- Bi2C6Ta7 (space group P-3m1): DFT (r2SCAN) heat of formation -0.52 eV/atom
- AlN3SiSr (space group Cc): DFT (r2SCAN) heat of formation -1.47 eV/atom
- Al3Mg2Na3S10Zn2 (space group I-42d): DFT (r2SCAN) heat of formation -1.34 eV/atom
- CN2Ta3 (space group P-62m): r²SCAN+rVV10 heat of formation -1.07 eV/atom
- Be5P8Zn7 (space group P-4m2): DFT (r2SCAN) heat of formation -0.26 eV/atom
- ordered In0.5Al0.5N (space group Pna21): DFT (r2SCAN) heat of formation -0.85 eV/atom